First-principles data

We ran r²SCAN on the (100) facet of GaRhRuTa [I$\bar{4}$m2] (10.3 Å thick film) and found that its D(E) averaged from about 0.2 eV below to about 0.2 eV above E$_{F}$ is 0.623 states/eV per atom.

When the (110) facet of Ru$_{4}$Nb$_{3}$Ta [P4/mmm] (10.7 Å thick film) is calculated with HSE, the D(E) averaged from about 0.2 eV below to about 0.2 eV above E$_{F}$ is 0.674 states/eV per atom.

We ran LDA on the (110) surface of Ru3GeSi2 [P4/mmm] (8.3 Å film) and found that its D(E) averaged from about 0.2 eV below to about 0.2 eV above E$_{F}$ is 0.539 states/eV per atom.

We ran BEEF-vdW on the (10-11) surface of Sc4Pt2Ag [R-3m] (11.8 Å film) and found that its D(E) averaged from about 0.2 eV below to about 0.2 eV above E$_{F}$ is 0.962 states/eV per atom.

We ran r²SCAN+SOC on the (100) facet of Nb$_{7}$Ta [I4/mmm] (6.9 Å thick film) (remark: doubtful) and found that its D(E) averaged from about 0.2 eV below to about 0.2 eV above E$_{F}$ is 1.195 states/eV per atom.

When the (10$\bar{1}$0) facet of Mo$_{3}$Ti$_{3}$Ge$_{2}$Si [P$\bar{6}$2m] (6.0 Å thick film) is calculated with HSE, the D(E) averaged from about 0.2 eV below to about 0.2 eV above E$_{F}$ is 0.591 states/eV per atom.

We ran HISS on the (100) facet of AlGaMn$_{4}$ [Cmmm] (3.9 Å thick film) and found that its D(E) averaged from about 0.2 eV below to about 0.2 eV above E$_{F}$ is 0.479 states/eV per atom, its spin polarisation near the Fermi level is -8.06 % and its largest on-site spin moment is 4.014 μ_B.

We ran EV93 on the (110) facet of Zn$_{4}$Rh$_{5}$Si [P4/mmm] (6.2 Å thick film) and found that its D(E) averaged from about 0.2 eV below to about 0.2 eV above E$_{F}$ is 0.787 states/eV per atom.